Calculated properties

When triclinic ordered Al₁.₅Ga₀.₅Te₃ (P1, triclinic) is calculated with PBEsol, the mean atomic volume is 31.1 Å³ per atom.
We ran vdW-DF3-opt1 on SrLaPd2Sb2 (P-3m1) and found that its enthalpy of formation is -1.04 eV per atom.
When orthorhombic Ba₂ZnGe (Amm2, orthorhombic) (with the lattice vectors of Ba₂SnGe) is calculated with v2-sregTM, the near-Fermi-level density of states (DOS, window half-width ≈ 0.2 eV) is 0.906 states/eV per atom and the Fermi-surface average of vF is 1.933 10⁵ m/s.
When ZnGa4P4S (R3m) is calculated with r2SCAN, the length of lattice vector a is 3.848 Å, the c-axis length is 47.18 Å, the D_calc is 4.120 g cm⁻³, the mean distance to the closest neighbouring atom is 2.337 Å, the shortest S nearest-neighbour distance is 2.315 Å and the maximum distance from S to its first-shell neighbors is 2.389 Å.
We ran PET-MAD-S 1.6 (machine-learned potential) on monoclinic Sn₂Ge₃S₂Te₃ (Cm, monoclinic) and found that its enthalpy of formation is -0.17 eV per atom.
When rhombohedral BaLa₂Pt (R3m, rhombohedral) (with the lattice vectors of BaLa₂Co) is calculated with HSE06, the min. optical phonon freq. at Γ (imag. as negative) is 29.09 cm-1.
When monoclinic SnPbGe₄S₂Te₄ (Cm, monoclinic) ((001)-plane biaxial strain: +3%, cell clamped out of plane) is calculated with BLYP, the computed electronic band gap is 0.69 eV.
We ran r2SCAN on cubic CaCu₂In (Fm-3m, cubic) and found that its D_calc is 6.399 g cm⁻³, its mean distance to the closest neighbouring atom is 2.875 Å, its length of lattice vector a is 6.640 Å and its mean distance d_avg of the 8 nearest atoms from the Cu site is 2.875 Å.
When Rb4Sr4AsPBi2 (I4mm) is calculated with PBEsol, the CBM effective mass is 0.18 m_e.
When orthorhombic YNi₄Ga (Cmmm, orthorhombic) is calculated with HISS, the near-Fermi-level density of states (DOS, window half-width ≈ 0.2 eV) is 0.289 states/eV per atom.
We ran PET-OMat-S (machine-learned potential) on BeCdGe2As4 (I-42m) and found that its G_Hill is 36.37 GPa, its Young's modulus (Voigt–Reuss–Hill average) is 90.55 GPa, its elastic stiffness coefficient c11 is 96.12 GPa, its elastic stiffness coefficient c12 is 43.21 GPa, its elastic stiffness coefficient c13 is 41.55 GPa and its elastic stiffness coefficient c33 is 88.21 GPa.
When Ni3In2Ge (P6/mmm) is calculated with TM, the near-Fermi-level density of states (DOS, window half-width ≈ 0.2 eV) is 0.553 states/eV per atom.
When rhombohedral Cd₃HgS₃Se (R3m, rhombohedral) is calculated with PBEsol, the Debye temperature from elastic constants is 192.8 K.
When Pd2AgZn (Fm-3m) (at 16 GPa) is calculated with HISS (remark: without LO-TO splitting), the top zone-centre optical mode is 236 cm-1.
When MnCo2Al3 (P4/mmm) is calculated with PBEsol, the incompressibility is 175 GPa.
When rhombohedral Al₄BP₅ (R3m, rhombohedral) is calculated with PBEsol, the hole conductivity effective mass (directional harmonic mean) is 0.336 m_e.